Computed values

formula & system & theory & N effective coordination number & average bond distance of N to its bonded neighbors [angstrom] \\
\hline
(Zn, Mo) co-doped layered hexagonal AlN with 12.5% Zn and 4.17% Mo on the cation sites, layers held flat & stress-free, one quasi-random Al40Zn6Mo2N48 cell & r2SCAN+rVV10 & 4.4 & 1.949 \\
wurtzite GaN co-doped with Sr (25% of cation sites) and Zr (25% of cation sites) & stress-free, one quasi-random Ga24Sr12Zr12N48 cell & r2SCAN+rVV10 & 3.1 & 2.011 \\